DFT results

rhombohedral SrGeF (R-3m, #166), under +6.75% shear between [1-100] and [11-20] by r2SCAN → calculated smallest direct gap 0.566 eV
hexagonal HgMgTe2 (P6_3mc, #186) by PBEsol → shear modulus (Hill average) 12.27 GPa, Young's modulus (Hill average) 33.30 GPa, elastic constant C11 58.43 GPa, elastic constant C12 33.75 GPa, elastic constant C13 26.27 GPa
tetragonal Ti2MnRh2CoAl2 (P-4m2, #115) by PBEsol+DMFT → largest lasting moment of a d shell in the paramagnet 0.372 μB, largest instantaneous moment of a d shell 1.875 μB, mass enhancement of the quasiparticles 1.405
monoclinic Mg3WN4 (C2/m, #12) by HSE06 → calculated band gap 2.99 eV